First-principles data

- tetragonal YGe2NbO8 (I-4, no. 82): r²SCAN hole mass (harmonic mean over directions) 1.634 m_e
- Ba2SbBr (R-3m): GLLB-SC hole mass (harmonic mean over directions) 0.804 m_e
- monoclinic Rb2SnCd2Te4 (C2/m, no. 12): MS0 (remark: doubtful) hole mass (harmonic mean over directions) 0.735 m_e
- Cs2La2ZnCdS6 (Amm2): PBEsol (remark: doubtful) hole mass (harmonic mean over directions) 0.833 m_e
- YBiO4 (C2/c): r2SCAN+rVV10 hole mass (harmonic mean over directions) 3.083 m_e
- tetragonal calcium ferrate(VI) (I41/a, no. 88): MS-PBEl hole mass (harmonic mean over directions) 3.942 m_e, largest spin moment on one atom 1.157 μB
- cubic NaRa2O6Cl (Fm-3m, no. 225): r²SCAN (remark: doubtful) hole mass (harmonic mean over directions) 3.188 m_e
- monoclinic LuBiO4 (C2/c, no. 15): r²SCAN (remark: doubtful: two programs disagree under PBEsol) hole mass (harmonic mean over directions) 2.968 m_e
- rhombohedral Sr3Bi2O4Te2 (R-3m, no. 166): rVV10 hole mass (harmonic mean over directions) 0.221 m_e, shear modulus (Hill average) 21.12 GPa, Young's modulus (Hill average) 55.56 GPa, elastic constant C11 104.8 GPa, elastic constant C12 47.74 GPa
- monoclinic InAlBAs3 (Cm, no. 8): AM05 hole mass (harmonic mean over directions) 0.126 m_e
- rhombohedral Li3WO3F3 (R3, no. 146): r²SCAN hole mass (harmonic mean over directions) 3.490 m_e, shear modulus (Hill average) 38.26 GPa, Young's modulus (Hill average) 96.67 GPa, elastic constant C11 127.8 GPa, elastic constant C12 42.90 GPa
- cubic aluminum orthoarsenate (F-43m, no. 216): PBEsol (remark: doubtful) hole mass (harmonic mean over directions) 1.765 m_e
- triclinic MgBeSnPbP2As2 (P1, no. 1): r²SCAN hole mass (harmonic mean over directions) 0.159 m_e, highest zone-centre vibration of the computed cell 534.8 cm⁻¹, energy of mixing from MgBeSn2P2As2 and MgBePb2P2As2 in the P1 structure -5.091 meV/atom
- monoclinic TlZrS2Cl (P21/m, no. 11): PBEsol (remark: doubtful) hole mass (harmonic mean over directions) 0.617 m_e
- rhombohedral Mg2Ge3S3Se2 (R-3m, no. 166): optB88-vdW hole mass (harmonic mean over directions) 0.375 m_e
- rhombohedral Be2Cd3STe4 (R3m, no. 160): AM05 hole mass (harmonic mean over directions) 0.224 m_e